Calculated properties

TASK on r2SCAN geometries predicts that InGaZnO4 (R3m) with Y on 25% of the Zn sites (3.1×10²¹ cm⁻³) (crystal with Ga and Zn in separate layers, periodic array of neutral dopants, at the undoped r2SCAN lattice, no spin-orbit coupling) (remark: the same calculation in HSE06 missed its lab check) has an optical band gap widening of the undoped host with the same number of electrons in the rigid-band model of 1.906 eV, an optical effective mass for the same electron doping modeled by a rigid Fermi-level shift in the undoped host of 0.655 m_0 and a bare plasma energy for the same number of electrons in the rigid bands of the undoped host of 2.54 eV.

LAK on r2SCAN geometries gives crystalline InGaZnO4 (R3m) containing 7.7×10²⁰ cm⁻³ of substitutional Ti on 6.25% of the In positions (non-SOC calculation, crystal with distinct Ga and Zn layers, ordered array of charge-neutral dopants, undoped lattice constants from r2SCAN) (remark: the same calculation in HSE06 missed its lab check; dopant states pin the Fermi level, so the carrier count is an estimate) an optical band gap widening of the undoped host with the same number of electrons in the rigid-band model of 0.907 eV, an optical effective mass for the same electron doping modeled by a rigid Fermi-level shift in the undoped host of 0.381 m_0 and a bare plasma energy for the same number of electrons in the rigid bands of the undoped host of 1.55 eV.

TASK on r2SCAN geometries predicts that P42/mnm SnO2 containing 8.6×10²⁰ F atoms/cm³ in place of 1.56% of the O atoms (periodically doped with neutral impurities, r2SCAN cell parameters from before doping, excluding SOC) (remark: the same calculation in HSE06 missed its lab check) has an optical band gap widening of the undoped host with the same number of electrons in the rigid-band model of 1.202 eV, an optical effective mass for the same electron doping modeled by a rigid Fermi-level shift in the undoped host of 0.388 m_0 and a bare plasma energy for the same number of electrons in the rigid bands of the undoped host of 1.75 eV.

HSE06 on r2SCAN geometries predicts that Sn-doped GaAs (F-43m, 6.9×10²⁰ cm⁻³, 3.12% of Ga sites substituted) (periodically doped with neutral impurities, r2SCAN cell parameters from before doping, excluding SOC) (remark: this method missed its lab check; the sampled k-points may miss some valleys) has a shift of the absorption edge to higher energy in the dopant-free host with the same number of extra electrons in jellium of 0.771 eV, a Drude effective mass of the pure host with as many conduction electrons on a homogeneous positive background of 0.194 m_0 and a bare plasma energy of the jellium-doped host at the same electron density of 2.21 eV.